Computed values

According to LAK on r²SCAN geometries, SiC (polytype 4H, P63mc) with 7.6×10²⁰ cm⁻³ of P impurities at 1.56% occupancy of the Si sublattice (periodic array of neutral dopants, site beside 4 C (quasi-cubic), at the undoped r2SCAN lattice, site symmetry 3m, no spin-orbit coupling) (remark: the same calculation in HSE06 missed its lab check; another form is close in energy, and other methods may prefer it) has a calculated change in the gap between the host-like VBM and CBM on doping of -0.037 eV. According to r²SCAN, the F-43m GaAs host with germanium incorporated at 3.12% of the arsenic lattice positions (6.9×10²⁰ cm⁻³) (periodic array of neutral dopants, at the undoped r2SCAN lattice, no spin-orbit coupling) (remark: the same calculation in HSE06 missed its lab check) has a calculated change in the gap between the host-like VBM and CBM on doping of -0.045 eV. According to r²SCAN, P42/mnm SnO2 with [P_Sn] = 1.7×10²¹ cm⁻³ (6.25% of Sn sites) (periodic array of neutral dopants, at the undoped r2SCAN lattice, no spin-orbit coupling) (remark: the same calculation in HSE06 missed its lab check) has a calculated change in the gap between the host-like VBM and CBM on doping of -0.481 eV. According to HSE06 on r²SCAN geometries, β-phase Ga2O3 (C2/m) at a doping level of 3.2×10²¹ cm⁻³ (Ti substituting for 8.33% of the Ga atoms) (periodic array of neutral dopants, site beside 6 O, at the undoped r2SCAN lattice, no spin-orbit coupling) (remark: this method missed its lab check; other states lie between the host-like edges) has a calculated change in the gap between the host-like VBM and CBM on doping of 0.284 eV.